When columnar-ordered Sc-substituted wurtzite GaN (Sc on 41.7% of cation sites, filled columns parallel to the c axis) (Ga28Sc20N48 supercell, zero stress) is calculated with LDA (remark: not checked against measurements), the low-frequency dielectric constant for E ⊥ c, clamped cell is 11.24 and the static dielectric tensor component ε33 at fixed strain is 13.89.
When boron-doped wurtzite GaN (16.7% of cation sites) ((0001) film, in-plane biaxial strain -2%, a single quasi-random Ga40B8N48 configuration) is calculated with GGA-PBEsol (remark: not checked against measurements), the low-frequency dielectric constant for E ⊥ c, clamped cell is 9.70 and the static dielectric tensor component ε33 at fixed strain is 12.00.